Simulation summary

## Nb_6 on clean rutile TiO2(110), unreacted with the surface
HSE06+D3(BJ)//r2SCAN+rVV10 results
remark: the same calculation in r2SCAN+rVV10 missed its lab check; rests on an intact structure that is metastable against reacting with the surface; the program warned about an electronic state; depends on the slab's thickness
ΔE(upright or heaped − flat-lying): -0.24 eV

## dissociation of adsorbed Ni(CO)4 into adsorbed Ni(CO)3 and CO on Si-terminated NiSi2(111) with 5.2 preadsorbed H atoms per nm², 1.15 nm² cell
rev-vdW-DF2 results
remark: this method missed its lab check on clean surfaces' barriers; an adsorbed state may be short-lived
activation energy from the adsorbed reactant: 0.37 eV

## theta-aluminum oxide, defect pair of a nitrogen-for-oxygen substitution and a fluorine-for-oxygen substitution (N(O)–F(O)), charge -1, spin 1/2, on the O site with 3 Al at a mean 1.83 Å and the O site with 4 Al at a mean 1.93 Å, about C1 symmetry, nucleus: O with 3 Al at 1.78 to 1.88 Å, 3.4 Å from the atom with the most spin
PBEsol on HSE06 geometries results
remark: this charge is never the stable one
¹⁷O isotropic hyperfine coupling constant: -90.9 MHz
axial component of the ¹⁷O hyperfine tensor, (A∥ − A_iso)/2: -4.61 MHz
nuclear quadrupole coupling constant of ¹⁷O: 3.07 MHz
spin-up minus spin-down electron count in the atom's Voronoi cell: 0.053 electrons

## the reaction SiH4* + Cl* → SiH3* + HCl* on Ru/Si-terminated CsCl-type RuSi(110) precovered with 7.2 Cl per nm², 0.97 nm² cell
harmonic transition-state theory on rev-vdW-DF2 results
remark: this method missed its lab check on clean surfaces' barriers; the surface itself rearranges; the layer rearranges into a higher form than its reference, and a lower one may exist
log10 k_fwd (s⁻¹ per site, unit coverages) at 200 °C: 5.8
log10 k_fwd (s⁻¹ per site, unit coverages) at 300 °C: 7.1
log10 k_fwd (s⁻¹ per site, unit coverages) at 400 °C: 8.0